Simulation summary

low-density amorphous structure of InGaZnO4 at 4.75 grams per cubic centimetre, O atom (bonded to 1 In and 2 Zn; 3.27 Å from the defect) at an O vacancy holding one H (charge +1; as H on metal; the missing O was bonded to 2 In and 1 Ga; nearest metals Ga at 1.9 Å, In at 2.4 Å, In at 2.9 Å, Zn at 3.3 Å and Zn at 4.0 Å) by r²SCAN (remark: not checked against measurements; a learned potential made the glass; without the cell's charged background, about 0.2 eV higher per unit of positive charge; with the core hole its sign may differ) -> initial-state O 1s binding-energy shift (relative to its element's mean in the defect-free film) 0.32 eV, initial-state O 1s binding-energy shift (relative to the same atom without the defect) 0.16 eV